Computed values

amorphous In-Zn oxide (In:Zn = 1:1), O atom (bonded to 4 In; 2.59 Å from the defect) at an O vacancy (charge +2; the missing O was bonded to 4 In; nearest metals In at 2.3 Å, In at 2.3 Å, In at 2.3 Å, In at 2.5 Å and In at 3.3 Å) by LAK on r²SCAN geometries (remark: such values missed their lab check; a learned potential made the glass; the structure isn't a minimum in HSE06; includes a lasting rearrangement of the glass) -> quadrupole coupling C_Q of ¹⁷O 3.87 MHz
amorphous In-Ga-Zn-O (In:Ga:Zn = 5:1:6), O atom (bonded to 1 In and 3 Zn at 1.94 to 2.05 Å), melt-quench model no. 4, without defects by r²SCAN with semicore states (remark: such values missed their lab check; a learned potential made the glass) -> quadrupole coupling C_Q of ¹⁷O -3.50 MHz
reduced-density amorphous InGaZnO4 (ρ = 5.24 g cm⁻³), O atom (bonded to 1 In and 2 Ga; 2.78 Å from the defect) at interstitial H (charge +1; as a hydroxyl; nearest metals Ga at 2.3 Å, Zn at 2.5 Å, In at 2.6 Å, Ga at 2.8 Å and Zn at 3.4 Å) by r2SCAN meta-GGA (remark: such values missed their lab check; a learned potential made the glass; includes a lasting rearrangement of the glass) -> quadrupole coupling C_Q of ¹⁷O 5.71 MHz, field-gradient asymmetry η 0.62
amorphous In-Ga-Zn oxide (In:Ga:Zn = 4:1:1), O atom (bonded to 3 In and 1 Ga; 2.45 Å from the defect) at interstitial H (charge +1; as a hydroxyl; nearest metals In at 2.6 Å, Zn at 2.6 Å, In at 2.7 Å, In at 2.8 Å and Ga at 3.2 Å) by LAK on r²SCAN geometries (remark: such values missed their lab check; a learned potential made the glass) -> quadrupole coupling C_Q of ¹⁷O 2.13 MHz
amorphous In-Ga-Zn-O (In:Ga:Zn = 10:1:1), O atom (bonded to 3 In; 2.68 Å from the defect) at an O vacancy holding two H (charge 0; as two H on metals; the missing O was bonded to 4 In; nearest metals In at 2.1 Å, In at 2.2 Å, In at 2.3 Å, In at 2.3 Å and In at 3.4 Å) by LAK on r²SCAN geometries (remark: such values missed their lab check; a learned potential made the glass; the sign means little, as η is near 1) -> quadrupole coupling C_Q of ¹⁷O -4.19 MHz
amorphous In-Ga-Zn-O (In:Ga:Zn = 3:1:1), O atom (bonded to 2 In, 1 Ga and 1 Zn at 1.88 to 2.28 Å) (the higher in coupling of 2 such), melt-quench model no. 2, without defects by r²SCAN with semicore states (remark: such values missed their lab check; a learned potential made the glass) -> quadrupole coupling C_Q of ¹⁷O 2.94 MHz
amorphous In-Ga-Zn oxide (In:Ga:Zn = 1:1:4), O atom (bonded to 1 Ga and 3 Zn at 1.86 to 2.08 Å), defect-free, quenched sample 4 by r2SCAN meta-GGA (remark: such values missed their lab check; a learned potential made the glass) -> quadrupole coupling C_Q of ¹⁷O -2.87 MHz, field-gradient asymmetry η 0.17
amorphous indium-gallium oxide (1:5 In:Ga), O atom (bonded to 3 Ga; 3.94 Å from the defect) at an O vacancy holding two H (charge 0; as two H on metals; the missing O was bonded to 1 In and 3 Ga; nearest metals Ga at 2.1 Å, Ga at 2.1 Å, In at 2.3 Å, Ga at 2.8 Å and In at 3.5 Å) by LAK on r²SCAN geometries (remark: such values missed their lab check; a learned potential made the glass) -> quadrupole coupling C_Q of ¹⁷O 5.22 MHz
amorphous In2O3 (a-In2O3), O atom (bonded to 3 In at 2.08 to 2.21 Å), melt-quench model no. 2, without defects by r²SCAN with semicore states (remark: such values missed their lab check; a learned potential made the glass) -> quadrupole coupling C_Q of ¹⁷O 5.68 MHz
amorphous In-Ga-Zn-O (In:Ga:Zn = 1:3:2), O atom (bonded to 3 Ga at 1.86 to 1.89 Å) (the lower in coupling of 2 such), melt-quench model no. 4, without defects by r²SCAN with semicore states (remark: such values missed their lab check; a learned potential made the glass) -> quadrupole coupling C_Q of ¹⁷O 6.01 MHz
amorphous In-Ga-Zn-O (In:Ga:Zn = 1:1:2), O atom (bonded to 2 In, 1 Ga and 1 Zn at 1.95 to 2.26 Å), melt-quench model no. 6, without defects by HSE06 on r²SCAN geometries (remark: such values missed their lab check; a learned potential made the glass) -> quadrupole coupling C_Q of ¹⁷O -2.76 MHz
amorphous gallium-zinc oxide (5:1 Ga:Zn), O atom (bonded to 3 Ga; 2.48 Å from the defect) at interstitial H (charge -1; as H on metal; nearest metals Ga at 1.7 Å, Ga at 2.0 Å, Ga at 2.5 Å, Zn at 2.9 Å and Ga at 3.1 Å) by HSE06 on r²SCAN geometries (remark: such values missed their lab check; a learned potential made the glass; usually not the lowest form at this charge) -> quadrupole coupling C_Q of ¹⁷O 6.29 MHz
amorphous In-Ga-Zn-O (In:Ga:Zn = 2:1:3), O atom (bonded to 1 In, 1 Ga and 2 Zn at 1.84 to 2.38 Å), melt-quench model no. 2, without defects by HSE06 on r²SCAN geometries (remark: such values missed their lab check; a learned potential made the glass) -> quadrupole coupling C_Q of ¹⁷O 2.20 MHz
amorphous indium-gallium oxide (3:1 In:Ga), O atom (bonded to 2 In and 2 Ga; 2.90 Å from the defect) at an O vacancy holding one H (charge +1; as H on metal; the missing O was bonded to 2 In and 1 Ga; nearest metals Ga at 1.8 Å, In at 2.6 Å, In at 2.6 Å, Ga at 2.9 Å and In at 3.6 Å) by HSE06 on r²SCAN geometries (remark: such values missed their lab check; a learned potential made the glass) -> quadrupole coupling C_Q of ¹⁷O -3.14 MHz
amorphous In-Ga-Zn-O (In:Ga:Zn = 2:1:2), O atom (bonded to 2 In and 1 Zn; 3.53 Å from the defect) at interstitial H (charge +1; as a hydroxyl; nearest metals In at 2.6 Å, Zn at 2.7 Å, In at 2.7 Å, In at 2.7 Å and In at 2.8 Å) by HSE06 on r²SCAN geometries (remark: such values missed their lab check; a learned potential made the glass) -> quadrupole coupling C_Q of ¹⁷O 5.16 MHz
amorphous In-Ga-Zn oxide (In:Ga:Zn = 1:2:1), O atom (bonded to 1 In and 2 Ga; 2.60 Å from the defect) at an O vacancy holding one H (charge -1; as H on metal; the missing O was bonded to 1 In and 2 Ga; nearest metals In at 1.6 Å, Ga at 1.7 Å, Ga at 2.0 Å, Zn at 3.4 Å and In at 3.8 Å) by LAK on r²SCAN geometries (remark: such values missed their lab check; a learned potential made the glass; metals trap two of the electrons, and in HSE06 such forms are almost never as stable as charge +1) -> quadrupole coupling C_Q of ¹⁷O 4.33 MHz
amorphous In-Ga-Zn-O (In:Ga:Zn = 2:1:1), O atom (bonded to 3 In and 1 Zn; to 3 In without the defect; 3.58 Å from the defect) at an O vacancy (charge 0; the missing O was bonded to 3 In and 1 Ga; nearest metals In at 1.5 Å, In at 1.9 Å, Ga at 2.4 Å, In at 2.8 Å and Zn at 3.2 Å) by LAK on r²SCAN geometries (remark: such values missed their lab check; a learned potential made the glass; includes a lasting rearrangement of the glass) -> quadrupole coupling C_Q of ¹⁷O 2.74 MHz
amorphous In-Ga-Zn-O (In:Ga:Zn = 2:2:1), O atom (bonded to 2 In, 1 Ga and 1 Zn; 2.98 Å from the defect) at interstitial H (charge -1; as a hydroxyl; nearest metals Ga at 2.3 Å, In at 2.6 Å, In at 2.7 Å, Ga at 2.7 Å and In at 2.9 Å) by r2SCAN meta-GGA (remark: such values missed their lab check; a learned potential made the glass; the structure isn't a minimum in HSE06; metals trap two of the electrons, and in HSE06 such forms are almost never as stable as charge +1) -> quadrupole coupling C_Q of ¹⁷O -2.00 MHz, field-gradient asymmetry η 0.62
amorphous In-Ga-Zn oxide (In:Ga:Zn = 2:3:1), O atom (bonded to 3 In; 3.32 Å from the defect) at an O vacancy (charge 0; the missing O was bonded to 2 In, 1 Ga and 1 Zn; nearest metals Ga at 1.6 Å, In at 1.7 Å, Zn at 2.1 Å, In at 2.5 Å and In at 3.5 Å) by HSE06 on r²SCAN geometries (remark: such values missed their lab check; a learned potential made the glass) -> quadrupole coupling C_Q of ¹⁷O -5.04 MHz
amorphous indium-zinc oxide (1:3 In:Zn), O atom (bonded to 1 In and 3 Zn; 2.63 Å from the defect) at an O vacancy (charge 0; the missing O was bonded to 1 In and 3 Zn; nearest metals Zn at 1.7 Å, Zn at 1.9 Å, In at 2.2 Å, Zn at 2.4 Å and Zn at 3.1 Å) by LAK on r²SCAN geometries (remark: such values missed their lab check; a learned potential made the glass; it may ionize in a larger cell) -> quadrupole coupling C_Q of ¹⁷O 4.57 MHz
amorphous Ga2O3 (a-Ga2O3), O atom (bonded to 3 Ga at 1.82 to 1.87 Å), melt-quench model no. 2, without defects by r²SCAN with semicore states (remark: such values missed their lab check; a learned potential made the glass) -> quadrupole coupling C_Q of ¹⁷O 5.23 MHz
amorphous indium-gallium oxide (1:1 In:Ga), O atom (bonded to 3 In; to 3 In and 1 Ga without the defect; 3.45 Å from the defect) at an O vacancy holding one H (charge -1; as H on metal; the missing O was bonded to 4 In; nearest metals In at 2.1 Å, In at 2.3 Å, In at 2.3 Å, In at 2.6 Å and Ga at 3.1 Å) by LAK on r²SCAN geometries (remark: such values missed their lab check; a learned potential made the glass; it may ionize in a larger cell; metals trap two of the electrons, and in HSE06 such forms are almost never as stable as charge +1) -> quadrupole coupling C_Q of ¹⁷O 2.14 MHz
amorphous In-Ga-Zn-O (In:Ga:Zn = 3:2:1), O atom (bonded to 1 In and 2 Ga; 2.53 Å from the defect) at an O vacancy holding one H (charge -1; as H on metal; the missing O was bonded to 2 In and 2 Ga; nearest metals In at 2.0 Å, In at 2.3 Å, Ga at 2.3 Å, Ga at 2.3 Å and In at 2.9 Å) by r2SCAN meta-GGA (remark: such values missed their lab check; a learned potential made the glass; it may ionize in a larger cell; metals trap two of the electrons, and in HSE06 such forms are almost never as stable as charge +1) -> quadrupole coupling C_Q of ¹⁷O 3.73 MHz, field-gradient asymmetry η 0.32
amorphous In-Ga-Zn-O (In:Ga:Zn = 5:1:3), O atom (bonded to 1 In, 1 Ga and 1 Zn at 1.81 to 2.17 Å), melt-quench model no. 1, without defects by HSE06 on r²SCAN geometries (remark: such values missed their lab check; a learned potential made the glass) -> quadrupole coupling C_Q of ¹⁷O 4.34 MHz